a free-standing (100) film of 6 cation layers cut from rutile (P42/mnm) SnO2, 2×1 cell, with 2 × (O replaced by 2 F) on each face per 30 Å² cell
functional: r2SCAN+rVV10
remark: not checked against measurements
mean cation Bader charge QB in cation layer 1 from the surface, averaged over the upper and lower faces: 2.68 e
mean cation Bader charge QB in cation layer 2 from the surface, averaged over the upper and lower faces: 2.60 e
mean cation Bader charge QB in cation layer 3 from the surface, averaged over the upper and lower faces: 2.60 e

splitting of surface-bound Al(CH3)2Cl into surface-bound Al(CH3)2 and Cl on the Al/Ni-terminated (110) face of NiAl already carrying 8.5 CO adsorbates per square nanometer, 0.94 nm² cell
functional: harmonic transition-state theory on r2SCAN+rVV10//rev-vdW-DF2
remark: the same calculation in rev-vdW-DF2 missed its lab check on clean surfaces' barriers; the saddle has no imaginary mode on a rigid slab; any barrier to entering the layer is left out; may be too fast, as any rise to the separated fragments isn't counted
common logarithm of the reaction probability per surface collision from the gas phase at 300 °C, layer blocking not included: -4.1

bare Mo(110) surface, surface Mo atom (bonded to 10 Mo, and to Si of the adsorbate; level with the adsorbate-free surface's top heavy atom; one of 2 alike) beside reacted SiH3 (split into SiH (on Mo) and 2 × H (on Mo)), coverage 0.89 per nm²
functional: r2SCAN on r2SCAN+rVV10 geometries
remark: other products may be lower
atoms-in-molecules (AIM) charge on Mo in the ground state: -0.02 e
Bader charge on Mo in the core-hole state, including the charge of the hole: -0.51 e
initial-state Mo 3d5/2 CLS range over like atoms (max − min): 0.25 eV

initially bare wurtzite ZnO(10-10), after adsorbing 3.0 HCl per nm², removal of one surface atom as H2O(g), 1.34 nm² cell
functional: rev-vdW-DF2//r2SCAN+rVV10
remark: not checked against measurements; an upper bound
energy cost of removal at the easiest site found, with any ligands abstracted from the surface: 2.91 eV

a-InGaZnO (In:Ga:Zn = 2:1:2), O atom (bonded to 3 In and 1 Ga; 2.68 Å from the defect) at an O vacancy (charge 0; the missing O was bonded to 2 In and 2 Ga; nearest metals In at 1.9 Å, Ga at 2.1 Å, Ga at 2.2 Å, In at 2.4 Å and Zn at 2.9 Å)
functional: DFT-r2SCAN
remark: not checked against measurements; a learned potential made the glass; it may ionize in a larger cell; with the core hole its sign may differ
initial-state O 1s binding energy relative to the average for oxygen in the defect-free film: 0.97 eV
initial-state contribution to the O 1s binding energy shift, referenced to the same atom with no defect present: 0.23 eV

surface reaction NO(ads) → N(ads) + O(ads) on Si/Ti-terminated Ti5Si3(0001)
functional: harmonic transition-state theory on RPBE//rev-vdW-DF2
remark: the program warned about an electronic state; an adsorbed atom has sunk below the surface
log10 of the reverse reaction rate per site in s⁻¹ at unit coverages and 300 °C: -36.8

SnS-structured SnS in the monolayer limit, at +4% strain along the zigzag axis with the other axis held, in a form that is relaxed from a start with the two planes slid opposite ways, and the metals close together between the chalcogens, on the polar form's lattice
functional: r2SCAN+rVV10
remark: not checked against measurements
total energy minus that of the polar form: 391.78 meV per 4-atom cell

the first transition state in the aqueous cleavage of the Si-Si bond of SiH2-Si on an edge of a ten-atom cage cut from silicon and capped with H, as on a (100) face (a cluster model of silicon) by OH⁻ with N(CH3)4⁺, 3 further explicit waters, etchant at 1 mol/L, its parts already together, associative path; at this point: Si-O forms
functional: ωB97M-V/SMD//B3LYP-D4
Wiberg index of the scissile Si–Si bond to the leaving group: 0.98
intrinsic atomic orbital (IAO) charge on the Si center: 0.32 e
net atomic charge of the leaving Si from IAO population analysis: 0.05 e
bond order (Wiberg) of the nascent Si–O bond: 0.14

shorted capacitor of wurtzite AlN (0001) on Pt(111) and under Ti-ended TiN(111), 8 cation planes thick, fcc Pt and rock-salt TiN strained to fit the film, abrupt single-domain model, at the top electrode
functional: TASK on r2SCAN+rVV10 geometries
remark: the same calculation in r2SCAN+rVV10 missed its lab check; an electrode reconstructed; includes any change in the interface's bonding
electron barrier with polarization pointing away from the electrode minus that with it pointing toward the electrode: -0.61 eV

cubic C (carbon) [#227], Pt(C), charge +1, spin 1/2, about C3v symmetry, nucleus: C with 4 C at 1.52 to 1.54 Å, 3.65 Å from the atom with the most spin, mean of 3 alike
functional: DFT-HSE06
A_iso(¹³C): 7.10 MHz
dipolar part of the ¹³C hyperfine interaction, (A∥ − A_iso)/2: 1.20 MHz
local spin population from Voronoi analysis: 0.008 electrons
Ns↑ − Ns↓ in the atom's PAW sphere: 0.001 electrons
net p-electron spin within the atom's projector augmented-wave sphere: 0.005 electrons

a-InGaZnO (In:Ga:Zn = 3:1:1), O atom (neighbours In at 2.04 Å (which has 4 O), In at 2.12 Å (5 O), In at 2.15 Å (5 O); 2.58 Å from the defect) at an O vacancy (charge +2; the missing O was bonded to 3 In; nearest metals In at 2.4 Å, In at 2.5 Å, In at 3.0 Å, Zn at 3.1 Å and In at 3.2 Å), 1 eV broadening, energy scale calibrated to ZnO's measured peak
functional: r2SCAN with half a core hole
remark: not checked against measurements; a learned potential made the glass
σ_peak (O K-edge absorption, 1st of 2 peaks): 1.18 Mb
O K-edge XAS peak cross-section (peak 2 of 2): 0.90 Mb

the gas-phase protolysis SnH3Cl + H2 → SnH4 + HCl
functional: CCSD(T)//ωB97X-D3(BJ)
298 K reaction enthalpy: 71.7 kJ mol⁻¹

CH3I* → CH3* + I* on the Ni/Si-terminated NiSi(010) surface (lattice parameters b < a < c)
functional: rev-vdW-DF2
breaking C-I bond distance at the TS: 2.49 angstrom
magnitude of the TS imaginary frequency with the slab atoms held fixed: 248 cm^-1
net atomic Bader charges summed over the adsorbate in the transition state: -0.06 e
change in forward activation energy on including zero-point energy: -0.06 eV

gaseous AlCl2(OEt), name: dichloro(ethoxo)aluminium
functional: binary-encounter-Bethe (BEB) theory on Hartree-Fock orbitals with an ωB97M-V threshold
remark: not checked against measurements
electron-impact TICS at 12 eV: 0.0963 Å²
electron-impact TICS at 15 eV: 1.23 Å²

cubic Al2La [#227], one extra La atom, having taken the site of one Al, which it pushed off
functional: PBEsol + defect scattering theory
remark: not checked against measurements; less reliable, as a host atom has left its site
specific residual resistivity (dilute limit): 75.8 μΩ cm per at.%

polar orthorhombic (Pca21) ZrO2 with Y on 12.5% of the cation sites and compensating vacancies on 3.12% of the O sites, clamped to the polar phase's (111) plane at +2% biaxial strain, in its own lowest orientation, one quasi-random Zr28Y4O62 cell
functional: DFT-PBEsol
remark: not checked against measurements; the best-oriented polar phase is strongly distorted
shortest axis of the pseudocubic unit cell: 5.136 angstrom
bpc (apc ≤ bpc ≤ cpc): 5.169 angstrom
longest pseudocubic lattice parameter: 5.303 angstrom

bare (100) face of TiN, surface N atom (bonded to 5 Ti, and to Ga of the adsorbate; 0.1 Å below the adsorbate-free surface's top heavy atom) beside the adsorbed product of the step GaMe3 → GaMe2* + Me*, coverage 0.86 per nm²
functional: PBEsol ΔSCF on r2SCAN+rVV10 geometries
remark: its lab check passed, but had no case like this; the program warned about the relaxation's electronic state; the product may have lower forms
N 1s binding energy (referenced to the Fermi level, calibrated to one measured line): 397.22 eV
N 1s CLS relative to the substrate component: -0.21 eV

a-In2O3, In atom (neighbours O at 2.11, 2.15, 2.16, 2.17, 2.18 and 2.32 Å; nearest metal In at 2.95 Å; 2.38 Å from the defect) at interstitial H (charge +1; as a hydroxyl; nearest metals In at 2.4 Å, In at 2.7 Å, In at 2.7 Å, In at 2.8 Å and In at 2.8 Å)
functional: HSE06 on r2SCAN geometries
remark: such values missed their lab check, which had only other elements; a learned potential made the glass
¹¹⁵In quadrupole coupling C_Q (eQV_zz/h): -195 MHz
EFG asymmetry parameter η: 0.81

amorphous Ga2O3, O atom (bonded to 3 Ga; 2.79 Å from the defect) at interstitial H (charge +1; as a hydroxyl; nearest metals Ga at 2.3 Å, Ga at 2.3 Å, Ga at 2.5 Å, Ga at 2.5 Å and Ga at 3.1 Å)
functional: LAK on r2SCAN geometries
remark: such values missed their lab check; a learned potential made the glass
¹⁷O quadrupole coupling constant (C_Q): 5.56 MHz

a-InGaZnO (In:Ga:Zn = 2:1:1), metal atom (of those within 4 Å) whose 1s level changes most at interstitial H (charge +1)
functional: DFT-r2SCAN
remark: such values missed their lab check; a learned potential made the glass; some sites aren't minima in HSE06; some sites include a lasting rearrangement of the glass
magnitude of the ⁶⁷Zn quadrupole coupling constant C_Q, averaged over 7 sites where the metal is Zn: 31.7 MHz
⁶⁷Zn C_Q magnitude (min of 7 Zn sites): 9.0 MHz
largest absolute ⁶⁷Zn quadrupole coupling constant C_Q among 7 sites occupied by Zn: 51.3 MHz
1σ dispersion in the magnitude of C_Q (e²qQ/h) for ⁶⁷Zn over 7 zinc sites: 17.1 MHz

SiO2 on Si(001) (model 3), Si atom (bonded to 3 O at 1.63 to 1.65 Å and 1 Si at 2.53 Å; 1.3 Å from the defect's centre; 4.6 Å into the amorphous SiO2 from the interface) at an O vacancy (charge 0; 5.6 Å into the amorphous SiO2 from the interface) in a stack
functional: r2SCAN ΔSCF on HSE06 geometries
remark: atoms' shifts narrowly missed their lab check; one small model of the interface; the frozen core made Si's shifts 12% too large in test molecules; includes this model's interface dipole
silicon 2p core-electron binding energy relative to its average inside the Si with the defect absent: 3.61 eV

paraguanajuatite (bismuth(III) selenide), O(i)
functional: r2SCAN+rVV10
r_min(O–Se), charge state q = 0: 2.13 angstrom
r_min(O–Bi), charge state q = -2: 2.22 angstrom

α-molybdenum ditelluride, Er(Mo)
functional: DFT-HSE06
remark: the carriers may be the host's own; not checked against measurements
0–0 transition energy for electron capture starting from charge state 0: 0.81 eV
reorganization energy for electron capture by the q = 0 defect: 0.04 eV
emission peak energy for radiative electron capture in charge state 0: 0.76 eV
300 K emission peak width (FWHM) for capture of a CBM electron by the 0 charge state: 0.11 eV

triclinic Ge4SeS3 [#2], Ta(Ge), an ordered alloy, on the 2i site with 3 S neighbours at a mean 2.44 Å
functional: DFT-HSE06
300 K emission peak width (FWHM) for capture of a CBM electron by the +1 charge state: 0.26 eV

YF3(010), ligand transfer F* + Sn(acac)2 → acac* + SnF(acac), which hands acac to a top Y atom (originally bonded to 8 F), 1.66 nm² cell
functional: ωB97M-V//r2SCAN+rVV10
remark: not checked against measurements
E_ads before reaction (negative = bound): -1.23 eV
overall reaction energy, separated reactants to separated products: -0.16 eV
reaction energy from the separated reactants to the adsorbed products, before desorption: -1.49 eV
E_des of the gaseous product: 1.33 eV
energy of the separated products relative to the separated reactants, in the most stable surface configuration found: -0.33 eV

wurtzite GaN [P63mc], Li on Ga's site next to S on N's site, in its lowest form at each charge
functional: DFT-HSE06
remark: not checked against measurements
lowest eigenvalue of the elastic dipole tensor in charge state -1, with the Fermi level at the VBM (positive for lattice expansion): 11.9 eV
median eigenvalue of Pij for q = -1 and EF = Ev (positive = lattice expansion): 12.9 eV
largest principal elastic dipole component, q = -1, Fermi level referenced to and set at the VBM (positive sign for lattice dilation): 15.4 eV

cubic BN (boron nitride) [#216], V(N)-Mg(B), charge -1, spin 1/2, about Cs symmetry, nucleus: N with 4 B at 1.55 to 1.57 Å, 3.85 Å from the atom with the most spin, mean of 2 alike
functional: r2SCAN on HSE06 geometries
remark: in a test radical the isotropic part was over 25% off the all-electron value
¹⁴N isotropic hyperfine coupling constant: 3.36 MHz
axial part b of the ¹⁴N hyperfine interaction (A∥ = a_iso + 2b): 0.38 MHz

bare anatase TiO2(001), etch step *TiF2 + HF(g) → *TiF2-F + H (on 1 F) (HF splitting its H-F bond; once the site has reacted with 2 HF), 1.28 nm² cell
functional: rev-vdW-DF2//r2SCAN+rVV10
remark: not checked against measurements; an adsorbed atom ends beneath the surface; other bonds change too; the surface is metastable, as it has a lower form
E(lowest product found) − E(separated reactants) for the same dissociation (product bonding may differ from the equation): -0.51 eV

silicon-doped rocksalt Zn0.67Mg0.33O, dopant site fraction 4.17%, compensating cation-vacancy site fraction 4.17%, stress-free, one quasi-random Zn28Mg16Si2O48 cell
functional: DFT-r2SCAN
remark: not checked against measurements
a lattice parameter: 4.229 angstrom

amorphous Ga-Zn oxide (Ga:Zn = 1:2), metal with a share of the trapped electrons at an O vacancy holding one H (charge -1; with two electrons trapped on metals)
functional: HSE06 ΔSCF on r2SCAN geometries
remark: not checked against measurements; a learned potential made the glass; some sites may ionize in a larger cell; some sites include a lasting rearrangement of the glass; most sites are probably less stable than at charge +1
1-sigma scatter of the Ga 2p core-electron binding energy shift (ΔCEBE) across 18 sites where the atom concerned is gallium: 0.36 eV
1-sigma scatter of the Zn 2p core-electron binding energy shift (ΔCEBE) across 25 sites where the atom concerned is zinc: 0.33 eV

GeS2 (amorphous), reaction Ge-S + H2S → Ge-SH + H-S of one molecule with one Ge-S bond, at one 2.26 Å bond picked as typical, with the attacked Ge bonded to 4 S, and the leaving S to 2 Ge at an angle of 82° to the bond, with the molecule beside it, before it reacts
functional: r2SCAN+rVV10
remark: a learned potential made the glass
Bader charge on the attacked Ge atom: 1.38 e
atoms-in-molecules (AIM) net charge of the leaving sulfur: -0.72 e
Bader charge of the molecule-derived S: 0.00 e
Bader charge q(H) of the transferred atom: 0.01 e

extra W atom in phosphosilicate glass with one P to eight Si, charge +2, Fermi level at mid-gap, mean over cells' lowest sites
functional: PBEsol on r2SCAN geometries
remark: not checked against measurements; the glass is a bond-switching model
formation energy in the W-rich limit (bulk W reference): 5.63 eV
solution energy relative to a free W atom: -3.51 eV